Computed values

GGA-PBEsol run on Ti3Mn2Fe (space group P4/mmm) (remark: without LO-TO splitting) finished: highest zone-center phonon frequency = 337 cm-1
HISS run on Zr2Pt2S2Te3Se3 (space group Cm, #8) finished: calculated band gap = 0.0 eV
GGA-PBEsol run on Ti2MoAl (space group P42/mmc, #131) finished: elastic constant C33 = 312.8 GPa, elastic constant C44 = 28.89 GPa, Poisson's ratio (Hill average) = 0.375, longitudinal speed of sound in a polycrystal = 5.995 km/s, transverse speed of sound in a polycrystal = 2.680 km/s, elastic Debye temperature = 360.4 K
HSE run on SrCO3 (space group C2/m) finished: formation energy = -2.4 eV/atom; vs lab value: SrCO3 (Pnma): formation enthalpy = -1218.4 kJ/mol (298 K)
r²SCAN run on LiScSeTe (space group R3m) finished: volume = 23 Å³/atom
OFR2 run on famatinite-type Cu3AsSe4, uniaxially strained by +0.8% along [001] finished: density of states within about 0.2 eV of the Fermi level = 0.331 states/eV per atom, energy relative to the unstrained cell = 0.096 meV/atom, uniaxial stress, positive in tension = 0.362 GPa
r2SCAN+SOC run on In2B2P3Sb (space group R3m, #160) finished: volume = 20 Å³/atom
HSE run on KNaCu2Se2 (space group P-3m1, #164) finished: lowest optical phonon at the zone centre (negative if imaginary) = 49.72 cm⁻¹
HISS+SOC run on SnSi3Ge4 (space group R3m) finished: calculated smallest direct gap = 0.549 eV
optPBE-vdW run on Cd5Sn3Se8 (space group R-3m, #166), under biaxial strain of +1.5% in the (0001) plane finished: volume = 26 Å³/atom
rVV10 run on Y4O4IBr3 (space group Cm, #8) finished: formation energy = -3.1 eV/atom
HSE run on Ba2MgCu (space group R3m, #160) finished: calculated band gap = 0.0 eV